Computed values

compound	space group	case	theory	result
CaMoO3	Pnma	wavelength: 633, thickness: 10	GGA-PBEsol	redness a* 40; yellowness b* 70; chroma C* 80; share of sunlight that a flat surface absorbs 37 %; transmittance of daylight through a film 10 nm thick 95 %; width of the hyperbolic range of photon energy 0.02 eV
triclinic Sr2C7P	P-1, #2	wavelength: 633, thickness: 10	r2SCAN+rVV10	redness a* -2; yellowness b* -15; chroma C* 15; share of sunlight that a flat surface absorbs 63 %; transmittance of daylight through a film 10 nm thick 82 %; width of the hyperbolic range of photon energy 1.32 eV
cubic MgP	Fm-3m, #225	wavelength: 532, thickness: 10	GGA-PBEsol	redness a* -6; yellowness b* 70; chroma C* 71; share of sunlight that a flat surface absorbs 30 %; transmittance of daylight through a film 10 nm thick 75 %; width of the hyperbolic range of photon energy 0.00 eV
Pd4Al5Si3	P-43m	wavelength: 585, thickness: 10	GGA-PBEsol	redness a* 26; yellowness b* -16; chroma C* 31; share of sunlight that a flat surface absorbs 30 %; transmittance of daylight through a film 10 nm thick 56 %; width of the hyperbolic range of photon energy 0.00 eV
tetragonal ScHfN2	I41/amd, #141	wavelength: 633, thickness: 10	GGA-PBEsol	redness a* 32; yellowness b* 58; chroma C* 67; share of sunlight that a flat surface absorbs 29 %; transmittance of daylight through a film 10 nm thick 91 %; width of the hyperbolic range of photon energy 0.00 eV
tetragonal CsOs2B2	I4/mmm, #139	wavelength: 633, thickness: 10	r²SCAN	redness a* -3; yellowness b* -3; chroma C* 4; share of sunlight that a flat surface absorbs 66 %; transmittance of daylight through a film 10 nm thick 57 %; width of the hyperbolic range of photon energy 0.88 eV
hexagonal Li3BaHg2	P6/mmm, #191	wavelength: 555, thickness: 10	GGA-PBEsol	redness a* 4; yellowness b* 4; chroma C* 6; share of sunlight that a flat surface absorbs 25 %; transmittance of daylight through a film 10 nm thick 47 %; width of the hyperbolic range of photon energy 0.00 eV
hexagonal CaMg3B4	P-6m2, #187	wavelength: 633, thickness: 10	GGA-PBEsol	redness a* 3; yellowness b* 2; chroma C* 4; share of sunlight that a flat surface absorbs 35 %; transmittance of daylight through a film 10 nm thick 22 %; width of the hyperbolic range of photon energy 0.42 eV
cubic Li3Sn	Fm-3m, #225	wavelength: 800, thickness: 10	GGA-PBEsol	redness a* 24; yellowness b* -44; chroma C* 50; share of sunlight that a flat surface absorbs 35 %; transmittance of daylight through a film 10 nm thick 86 %; width of the hyperbolic range of photon energy 0.00 eV
CuS	F-43m	wavelength: 1240, thickness: 200	r²SCAN	redness a* -5; yellowness b* 63; chroma C* 63; share of sunlight that a flat surface absorbs 24 %; transmittance of daylight through a film 200 nm thick 1 %; width of the hyperbolic range of photon energy 0.00 eV
InNb6S8	P-3	wavelength: 633, thickness: 10	r2SCAN+rVV10	redness a* -5; yellowness b* 4; chroma C* 6; share of sunlight that a flat surface absorbs 55 %; transmittance of daylight through a film 10 nm thick 26 %; width of the hyperbolic range of photon energy 0.51 eV
CaDyS2	Fd-3m	wavelength: 555, thickness: 200	GGA-PBEsol	redness a* 44; yellowness b* 3; chroma C* 44; share of sunlight that a flat surface absorbs 47 %; transmittance of daylight through a film 200 nm thick 13 %; width of the hyperbolic range of photon energy 0.00 eV